DFT results

At the HSE06 + SOC level, mobile electrons in stillwellite-type BaBAsO5 shows a Seebeck coefficient at 900 K (doping 1e+18 per cm³) of -553 μV/K, a Seebeck coefficient at 900 K (doping 1e+19 per cm³) of -356 μV/K and a Seebeck coefficient at 900 K (doping 1e+20 per cm³) of -172 μV/K.
At the HSE06 + SOC level, electrons in KBe2(BO3)F2 in R-3c shows a Seebeck coefficient at 900 K (doping 1e+18 per cm³) of -570 μV/K, a Seebeck coefficient at 900 K (doping 1e+19 per cm³) of -373 μV/K and a Seebeck coefficient at 900 K (doping 1e+20 per cm³) of -187 μV/K.
At the r²SCAN + SOC level, mobile electrons in BiMgVO5 in P2_1/c (remark: The electrons are so heavy that they may hop rather than move in bands, which the calculation assumes) shows a Seebeck coefficient at 900 K (doping 1e+18 per cm³) of -797 μV/K, a Seebeck coefficient at 900 K (doping 1e+19 per cm³) of -598 μV/K, a Seebeck coefficient at 900 K (doping 1e+20 per cm³) of -400 μV/K and a Seebeck coefficient at 900 K (doping 1e+21 per cm³) of -199 μV/K.
According to HSE06 + SOC, p-type carriers in MgSn2O3 in Pnma has a Seebeck coefficient at 900 K (doping 1e+18 per cm³) of 616 μV/K, a Seebeck coefficient at 900 K (doping 1e+19 per cm³) of 418 μV/K, a Seebeck coefficient at 900 K (doping 1e+20 per cm³) of 224 μV/K and a Seebeck coefficient at 900 K (doping 1e+21 per cm³) of 69 μV/K.
At the HSE06 + SOC level, p-type carriers in Zn2TeSe in P-4m2 shows a Seebeck coefficient at 900 K (doping 1e+18 per cm³) of 616 μV/K, a Seebeck coefficient at 900 K (doping 1e+19 per cm³) of 420 μV/K, a Seebeck coefficient at 900 K (doping 1e+20 per cm³) of 238 μV/K and a Seebeck coefficient at 900 K (doping 1e+21 per cm³) of 104 μV/K.
According to HSE06 + SOC, mobile electrons in stannite Cu2CdGeSe4 has a Seebeck coefficient at 900 K (doping 1e+18 per cm³) of -356 μV/K, a Seebeck coefficient at 900 K (doping 1e+19 per cm³) of -186 μV/K and a Seebeck coefficient at 900 K (doping 1e+20 per cm³) of -102 μV/K.
According to r²SCAN + SOC, mobile electrons in Sr(OH)Cl·4H2O in P-1 has a Seebeck coefficient at 900 K (doping 1e+18 per cm³) of -552 μV/K, a Seebeck coefficient at 900 K (doping 1e+19 per cm³) of -355 μV/K and a Seebeck coefficient at 900 K (doping 1e+20 per cm³) of -170 μV/K.
At the r²SCAN + SOC level, mobile electrons in In2BP3O12 in P6_3/m shows a Seebeck coefficient at 900 K (doping 1e+18 per cm³) of -564 μV/K, a Seebeck coefficient at 900 K (doping 1e+19 per cm³) of -367 μV/K and a Seebeck coefficient at 900 K (doping 1e+20 per cm³) of -181 μV/K.
According to HSE06 + SOC, p-type carriers in ZrSn2O6 in P-31m has a Seebeck coefficient at 900 K (doping 1e+18 per cm³) of 865 μV/K, a Seebeck coefficient at 900 K (doping 1e+19 per cm³) of 666 μV/K, a Seebeck coefficient at 900 K (doping 1e+20 per cm³) of 468 μV/K and a Seebeck coefficient at 900 K (doping 1e+21 per cm³) of 272 μV/K.
According to HSE06 + SOC, p-type carriers in BaLaAuSeS2 in Cmcm has a Seebeck coefficient at 900 K (doping 1e+18 per cm³) of 705 μV/K, a Seebeck coefficient at 900 K (doping 1e+19 per cm³) of 507 μV/K, a Seebeck coefficient at 900 K (doping 1e+20 per cm³) of 313 μV/K and a Seebeck coefficient at 900 K (doping 1e+21 per cm³) of 137 μV/K.
According to r²SCAN + SOC, p-type carriers in ZnAlON in Pca2_1 has a Seebeck coefficient at 900 K (doping 1e+18 per cm³) of 772 μV/K, a Seebeck coefficient at 900 K (doping 1e+19 per cm³) of 574 μV/K, a Seebeck coefficient at 900 K (doping 1e+20 per cm³) of 378 μV/K and a Seebeck coefficient at 900 K (doping 1e+21 per cm³) of 194 μV/K.
At the HSE06 + SOC level, p-type carriers in CsTcO4 in Pnma (remark: The holes are so heavy that they may hop rather than move in bands, which the calculation assumes) shows a Seebeck coefficient at 900 K (doping 1e+18 per cm³) of 910 μV/K, a Seebeck coefficient at 900 K (doping 1e+19 per cm³) of 712 μV/K, a Seebeck coefficient at 900 K (doping 1e+20 per cm³) of 514 μV/K and a Seebeck coefficient at 900 K (doping 1e+21 per cm³) of 316 μV/K.
At the r²SCAN + SOC level, mobile electrons in MgMo2O7 in P2_1 (remark: The electrons are so heavy that they may hop rather than move in bands, which the calculation assumes) shows a Seebeck coefficient at 900 K (doping 1e+18 per cm³) of -822 μV/K, a Seebeck coefficient at 900 K (doping 1e+19 per cm³) of -624 μV/K, a Seebeck coefficient at 900 K (doping 1e+20 per cm³) of -425 μV/K and a Seebeck coefficient at 900 K (doping 1e+21 per cm³) of -227 μV/K.
According to r²SCAN + SOC, electrons in 2H-YCuO2 in P63/mmc has a Seebeck coefficient at 900 K (doping 1e+18 per cm³) of -736 μV/K, a Seebeck coefficient at 900 K (doping 1e+19 per cm³) of -538 μV/K, a Seebeck coefficient at 900 K (doping 1e+20 per cm³) of -342 μV/K and a Seebeck coefficient at 900 K (doping 1e+21 per cm³) of -162 μV/K.
At the HSE06 + SOC level, mobile electrons in BaAl4Sb2O12 in I4/m shows a Seebeck coefficient at 900 K (doping 1e+18 per cm³) of -533 μV/K, a Seebeck coefficient at 900 K (doping 1e+19 per cm³) of -336 μV/K and a Seebeck coefficient at 900 K (doping 1e+20 per cm³) of -155 μV/K.
According to HSE06 + SOC, p-type carriers in alpha-Ta2C in P-3m1 has a Seebeck coefficient at 900 K (doping 1e+18 per cm³) of -78 μV/K, a Seebeck coefficient at 900 K (doping 1e+19 per cm³) of -78 μV/K, a Seebeck coefficient at 900 K (doping 1e+20 per cm³) of -78 μV/K and a Seebeck coefficient at 900 K (doping 1e+21 per cm³) of -64 μV/K.
According to r²SCAN + SOC, holes in GeO in Pbcm has a Seebeck coefficient at 900 K (doping 1e+18 per cm³) of 742 μV/K, a Seebeck coefficient at 900 K (doping 1e+19 per cm³) of 544 μV/K, a Seebeck coefficient at 900 K (doping 1e+20 per cm³) of 347 μV/K and a Seebeck coefficient at 900 K (doping 1e+21 per cm³) of 158 μV/K.
According to r²SCAN + SOC, mobile electrons in tiemannite (HgSe) (remark: The undoped crystal's own electrons and holes change the coefficient by 10 μV/K or more up to 10¹⁸ per cm³ at 300 K, up to 10¹⁹ at 600 K and up to 10¹⁹ at 900 K, and the second set's often at heavier doping and lower temperature too. Those values hang on the overlap, and on giving electrons and holes the same relaxation time. r2SCAN can close a real gap. HSE06 gives these bands no gap) has a Seebeck coefficient at 900 K (doping 1e+18 per cm³) of -37 μV/K, a Seebeck coefficient at 900 K (doping 1e+19 per cm³) of -57 μV/K and a Seebeck coefficient at 900 K (doping 1e+20 per cm³) of -71 μV/K.
According to HSE06 + SOC, mobile electrons in Ba2SrSeO6 in Fm-3m has a Seebeck coefficient at 900 K (doping 1e+18 per cm³) of -581 μV/K, a Seebeck coefficient at 900 K (doping 1e+19 per cm³) of -386 μV/K, a Seebeck coefficient at 900 K (doping 1e+20 per cm³) of -213 μV/K and a Seebeck coefficient at 900 K (doping 1e+21 per cm³) of -111 μV/K.
According to HSE06 + SOC, p-type carriers in InAlSb2 in R3m has a Seebeck coefficient at 900 K (doping 1e+18 per cm³) of 531 μV/K, a Seebeck coefficient at 900 K (doping 1e+19 per cm³) of 355 μV/K and a Seebeck coefficient at 900 K (doping 1e+20 per cm³) of 188 μV/K.
At the HSE06 + SOC level, p-type carriers in Ca3SnTe4 in P4/mmm shows a Seebeck coefficient at 900 K (doping 1e+18 per cm³) of 461 μV/K, a Seebeck coefficient at 900 K (doping 1e+19 per cm³) of 302 μV/K and a Seebeck coefficient at 900 K (doping 1e+20 per cm³) of 122 μV/K.
According to r²SCAN + SOC, p-type carriers in RhAs2 in P2_1/c (remark: The undoped crystal's own electrons and holes change the coefficient by 10 μV/K or more up to 10¹⁹ per cm³ at 600 K and up to 10²⁰ at 900 K, and the second set's often at heavier doping and lower temperature too. Those values hang on the gap, and on giving electrons and holes the same relaxation time. r2SCAN usually makes a gap too narrow. HSE06 gives these bands a gap of 0.68 eV) has a Seebeck coefficient at 900 K (doping 1e+18 per cm³) of 81 μV/K, a Seebeck coefficient at 900 K (doping 1e+19 per cm³) of 159 μV/K, a Seebeck coefficient at 900 K (doping 1e+20 per cm³) of 284 μV/K and a Seebeck coefficient at 900 K (doping 1e+21 per cm³) of 129 μV/K.
According to r²SCAN + SOC, mobile electrons in Zn2SnTe4 in P-42m (remark: The undoped crystal's own electrons and holes change the coefficient by 10 μV/K or more up to 10¹⁹ per cm³ at 300 K, up to 10¹⁹ at 600 K and up to 10²⁰ at 900 K, and the second set's often at heavier doping and lower temperature too. Those values hang on the gap, and on giving electrons and holes the same relaxation time. r2SCAN usually makes a gap too narrow. HSE06 gives these bands a gap of 0.19 eV) has a Seebeck coefficient at 900 K (doping 1e+18 per cm³) of -56 μV/K, a Seebeck coefficient at 900 K (doping 1e+19 per cm³) of -73 μV/K and a Seebeck coefficient at 900 K (doping 1e+20 per cm³) of -120 μV/K.
At the HSE06 + SOC level, mobile electrons in CH3NH3AsO2·H2O in P2_1 shows a Seebeck coefficient at 900 K (doping 1e+18 per cm³) of -759 μV/K, a Seebeck coefficient at 900 K (doping 1e+19 per cm³) of -560 μV/K, a Seebeck coefficient at 900 K (doping 1e+20 per cm³) of -363 μV/K and a Seebeck coefficient at 900 K (doping 1e+21 per cm³) of -172 μV/K.
According to HSE06 + SOC, mobile electrons in Al2BiSb in I-42d has a Seebeck coefficient at 900 K (doping 1e+18 per cm³) of -580 μV/K, a Seebeck coefficient at 900 K (doping 1e+19 per cm³) of -403 μV/K, a Seebeck coefficient at 900 K (doping 1e+20 per cm³) of -245 μV/K and a Seebeck coefficient at 900 K (doping 1e+21 per cm³) of -109 μV/K.
According to HSE06 + SOC, p-type carriers in LaMoN3 in R3c has a Seebeck coefficient at 900 K (doping 1e+18 per cm³) of 775 μV/K, a Seebeck coefficient at 900 K (doping 1e+19 per cm³) of 577 μV/K, a Seebeck coefficient at 900 K (doping 1e+20 per cm³) of 380 μV/K and a Seebeck coefficient at 900 K (doping 1e+21 per cm³) of 194 μV/K.
At the r²SCAN + SOC level, mobile electrons in half-Heusler ScPdBi (remark: The undoped crystal's own electrons and holes change the coefficient by 10 μV/K or more up to 10¹⁹ per cm³ at 300 K, up to 10²⁰ at 600 K and up to 10²⁰ at 900 K, and the second set's often at heavier doping and lower temperature too. Those values, of which some even have their sign reversed, hang on the gap, and on giving electrons and holes the same relaxation time. HSE06 gives these bands a gap of 0.24 eV) shows a Seebeck coefficient at 900 K (doping 1e+18 per cm³) of 5 μV/K, a Seebeck coefficient at 900 K (doping 1e+19 per cm³) of -9 μV/K, a Seebeck coefficient at 900 K (doping 1e+20 per cm³) of -136 μV/K and a Seebeck coefficient at 900 K (doping 1e+21 per cm³) of -159 μV/K.
According to r²SCAN + SOC, mobile electrons in Ba2GeTe2S2 in P2_1/m (remark: The undoped crystal's own electrons and holes change the coefficient by 10 μV/K or more up to 10¹⁸ per cm³ at 900 K, and the second set's often at heavier doping and lower temperature too. Those values hang on the gap, and on giving electrons and holes the same relaxation time. r2SCAN usually makes a gap too narrow. HSE06 gives these bands a gap of 1.49 eV) has a Seebeck coefficient at 900 K (doping 1e+18 per cm³) of -615 μV/K, a Seebeck coefficient at 900 K (doping 1e+19 per cm³) of -428 μV/K, a Seebeck coefficient at 900 K (doping 1e+20 per cm³) of -238 μV/K and a Seebeck coefficient at 900 K (doping 1e+21 per cm³) of -84 μV/K.
At the HSE06 + SOC level, mobile electrons in tetragonal double perovskite Sr2ZnWO6 shows a Seebeck coefficient at 900 K (doping 1e+18 per cm³) of -825 μV/K, a Seebeck coefficient at 900 K (doping 1e+19 per cm³) of -627 μV/K, a Seebeck coefficient at 900 K (doping 1e+20 per cm³) of -428 μV/K and a Seebeck coefficient at 900 K (doping 1e+21 per cm³) of -232 μV/K.
According to r²SCAN + SOC, mobile electrons in BaAgP in P6_3/mmc (remark: The undoped crystal's own electrons and holes change the coefficient by 10 μV/K or more up to 10¹⁹ per cm³ at 600 K and up to 10²⁰ at 900 K, and the second set's often at heavier doping and lower temperature too. Those values, of which some even have their sign reversed, hang on the gap, and on giving electrons and holes the same relaxation time. r2SCAN usually makes a gap too narrow. HSE06 gives these bands a gap of 0.74 eV) has a Seebeck coefficient at 900 K (doping 1e+18 per cm³) of 90 μV/K, a Seebeck coefficient at 900 K (doping 1e+19 per cm³) of -110 μV/K, a Seebeck coefficient at 900 K (doping 1e+20 per cm³) of -306 μV/K and a Seebeck coefficient at 900 K (doping 1e+21 per cm³) of -156 μV/K.
At the HSE06 + SOC level, p-type carriers in In5SnSb3Te in P1 shows a Seebeck coefficient at 900 K (doping 1e+18 per cm³) of -65 μV/K, a Seebeck coefficient at 900 K (doping 1e+19 per cm³) of 157 μV/K, a Seebeck coefficient at 900 K (doping 1e+20 per cm³) of 189 μV/K and a Seebeck coefficient at 900 K (doping 1e+21 per cm³) of 69 μV/K.
According to HSE06 + SOC, p-type carriers in BiZnO3 in R3 has a Seebeck coefficient at 900 K (doping 1e+18 per cm³) of 786 μV/K, a Seebeck coefficient at 900 K (doping 1e+19 per cm³) of 597 μV/K, a Seebeck coefficient at 900 K (doping 1e+20 per cm³) of 398 μV/K and a Seebeck coefficient at 900 K (doping 1e+21 per cm³) of 200 μV/K.